Ni6BiSb in Cmmm, orthorhombic | DFT-r2SCAN (remark: without LO-TO splitting) | highest optical phonon frequency at Γ: 247 cm⁻¹
YAuZnAl2 in I4mm, tetragonal | DFT-HSE06 | average volume per atom: 19 Å^3/atom
MgHgZnS3 in Imm2 | DFT (LDA) (remark: doubtful) | mean clamped-ion dielectric constant: 6.551 | orientationally averaged refractive index in the long-wavelength limit: 2.559
SrCaNBr in P-3m1, trigonal | DFT (LDA) | C13: 33.66 GPa | C33: 115.5 GPa | C44: 35.62 GPa | ν_VRH: 0.249 | longitudinal sound velocity v_l (polycrystalline): 5.107 km/s | isotropic aggregate V_S: 2.954 km/s
BaAuZn2 in R-3m, on the lattice of BaPdZn2 | MACE-MPA-0 (machine-learned potential) | softest optical mode frequency at q = 0 (negative if unstable): 15.78 cm⁻¹
RbZnAs in P63/mmc | DFT (LDA) | ΔE_f: -0.4 eV atom⁻¹
Zr3TiAg4In4 in P-43m, cubic | PET-MAD-S 1.6 (machine-learned potential) | B_0: 88 GPa
Cs2Pb2I2Cl3Br in Amm2, +1.8% shear strain between [100] and [001] | DFT-PBEsol | energy relative to the unstrained structure: 0.175 meV per atom | shear stress: 0.083 GPa
Mg2Sb2O7 in C2/m, monoclinic | DFT-r2SCAN | directionally averaged hole effective mass (harmonic mean): 4.287 m_0
Sn2Cd2ZnTe5 in R3m, rhombohedral | DFT-PBEsol | directionally averaged hole effective mass (harmonic mean): 0.396 m_0
BaRh2GeAs in I4mm, +1.5% biaxial strain in the (001) plane | r2SCAN+SOC | density of states N(E) averaged over approximately E_F ± 0.2 eV: 0.481 states/eV per atom | energy relative to the unstrained structure: 4.845 meV per atom | mean in-plane normal stress in the tension-positive convention: 2.164 GPa
Pt3AuInSn in P3m1, trigonal | DFT-HSE06 | density of states N(E) averaged over approximately E_F ± 0.2 eV: 0.319 states/eV per atom
BaZnGe3 in I4mm, tetragonal | DFT-r2SCAN | average volume per atom: 23 Å^3/atom
Ba2AgCuAs2 in P-6m2 | DFT-r2SCAN | cell length a: 4.501 Å | c lattice constant: 9.103 Å | volumetric mass density: 6.196 g/cm^3 | avg. NN distance r_NN: 2.879 Å
Cd3HgZn2Te6 in P3m1, trigonal | DFT-HSE06 | calculated minimum direct band gap: 1.072 eV
HgTl2PbBr4 in C2/m, monoclinic, ε_biax = -0.75% in the (010) plane | DFT-r2SCAN | average volume per atom: 34 Å^3/atom